Compound  Case  Method  Remark  Result
bare rutile TiO2(110)  F atom (in C5HF6O2; bonded to C; one of 6 alike) of reacted hexafluoroacetylacetone (enol) (split into C5HF6O2 (on Ti) and H (on O)), coverage 0.87 per nm²  HSE06 ΔSCF on r²SCAN+rVV10 geometries  its lab check passed, but had no case like this; other products may be lower  EB(F 1s) (adsorbate-free surface E_vac = 0, calibrated to one experimental line) 693.72 eV
splitting of surface-bound CH₃CHNCH₃ into surface-bound CH₃CNCH₃ and one hydrogen adatom on the nickel/silicon-terminated (010) face of NiSi (b the shortest axis, c the longest)  -  harmonic transition-state theory on r²SCAN+rVV10//rev-vdW-DF2  the same calculation in rev-vdW-DF2 missed its lab check on barriers  log10 of the forward rate constant in s⁻¹ at 200 °C 6.6; log10 of the forward rate constant in s⁻¹ at 300 °C 7.9; log10 of the forward rate constant in s⁻¹ at 400 °C 8.8; log10 of the reverse rate constant in s⁻¹ at 300 °C, per site at unit coverages 5.9; log10 of the reaction probability per gas-surface collision at 300 °C 0.0
wurtzite-phase Al₀.₆₇Sc₀.₃₃N(0001) layer between two molybdenum (110) contacts held at the same potential  8 cation planes thick, ordered alloy with zigzag chains of the rarer cation, bcc Mo strained to fit the film, single domain, with Y in place of all the outermost cations at its top interface, polarized toward the top interface  HSE06 band edges on the r²SCAN+rVV10 line-up  this method missed its lab check; an interface reacted  n-type SBH (polarization away from the interface) 1.38 eV; conduction-band offset from the electrode Fermi level (P toward the interface) 2.11 eV; p-type SBH (polarization away from the interface) 2.91 eV; hole Schottky barrier height with polarization pointing toward the interface 2.18 eV
amorphous In-Ga-Zn-O (In:Ga:Zn = 1:1:4)  O atom (bonded to 4 Zn at 1.92 to 1.99 Å), defect-free, quenched sample 6  r2SCAN  such values missed their lab check; a learned potential made the glass  ¹⁷O quadrupole coupling C_Q (eQV_zz/h) 1.72 MHz; ηQ 0.76